DFT results

| compound | method | remark | result |
|---|---|---|---|
| hexagonal Mg(10-11) grown on hexagonal Ru7B3(10-10) | r2SCAN+rVV10 | - | W_sep 3.49 J/m²; minimum atom–atom distance between film and substrate 2.48 Å; contact potential difference Φ(Mg) − Φ(Ru7B3) -0.98 eV |
| L10 MnPt(110) grown on orthorhombic La3TaO7(100) | r2SCAN+rVV10 | this method failed a lab check: work of separation | W_sep 1.21 J/m² |
| Ba(110)/YOF(0001) interface | r2SCAN+rVV10 | this method failed a lab check: a work of adhesion's change between two substrates | W_sep 0.34 J/m²; work of adhesion (limited to the metal's work of cohesion) 0.34 J/m²; angle of contact 99 deg |
| CuZn(110)/Ti-terminated Ti3AlC2(0001) interface | r2SCAN+rVV10 | - | W_sep 3.91 J/m²; work of adhesion (limited to the metal's work of cohesion) 3.23 J/m²; angle of contact 0 deg; interfacial distance 2.24 Å |
| tetragonal CdGeAs2(110) grown on tetragonal K2PtCl4(001) | r2SCAN+rVV10 | - | W_sep 0.15 J/m²; minimum atom–atom distance between film and substrate 3.18 Å; interface dipole Δ 0.74 eV |
| tetragonal ZrO2(001) grown on orthorhombic Rb2Se3(010) | r2SCAN+rVV10 | - | W_sep 0.49 J/m²; minimum atom–atom distance between film and substrate 2.79 Å; interface dipole Δ 2.54 eV |
| AgMg(110)/C49-type TiSi2(111) interface | r2SCAN+rVV10 | - | W_sep 1.73 J/m²; work of adhesion (limited to the metal's work of cohesion) 1.73 J/m²; angle of contact 54 deg; interfacial distance 2.01 Å |
| R3c LiTaO3(11-20) on R3c LiNbO3(11-20) | r2SCAN+rVV10 | - | W_sep 3.11 J/m²; minimum atom–atom distance between film and substrate 2.01 Å; interface dipole Δ 0.03 eV |
| trigonal Sm2O2Se(01-11) grown on tetragonal HgCdTe2(100) [zincblende (110)] | r2SCAN+rVV10 | - | W_sep 0.33 J/m²; minimum atom–atom distance between film and substrate 2.27 Å; interface dipole Δ -0.68 eV |
| F-43m BP(100) on Pmc21 ScAlN2(010) [wurtzite (10-10)] | r2SCAN+rVV10 | - | W_sep 2.85 J/m²; minimum atom–atom distance between film and substrate 1.37 Å; interface dipole Δ 3.53 eV |
| P42/nmc Nb4O5(100) on Pm-3m LaAlO3(110) | r2SCAN+rVV10 | this method failed a lab check: work of separation | W_sep 2.14 J/m² |
| R-3m KTbS2(10-14) on I-42d CuAlTe2(110) | r2SCAN+rVV10 | - | W_sep 0.47 J/m²; minimum atom–atom distance between film and substrate 2.27 Å; interface dipole Δ -1.02 eV |
| tetragonal HfO2(101) grown on rhombohedral RbHoO2(0001) | r2SCAN+rVV10 | - | W_sep 0.34 J/m²; minimum atom–atom distance between film and substrate 3.24 Å; interface dipole Δ 1.09 eV |
| cubic TiC(100) grown on trigonal CaCd2P2(0001) | r2SCAN+rVV10 | this method failed a lab check: work of separation | W_sep 0.87 J/m² |
| orthorhombic FeSe2(101) grown on monoclinic Al2O3(100) | r2SCAN+rVV10 | - | W_sep 0.41 J/m²; minimum atom–atom distance between film and substrate 2.98 Å; interface dipole Δ -0.26 eV |
| α-Ti3SiC2(0001) grown on monoclinic ScNbO4(010) | r2SCAN+rVV10 | this method failed a lab check: work of separation | W_sep 2.65 J/m² |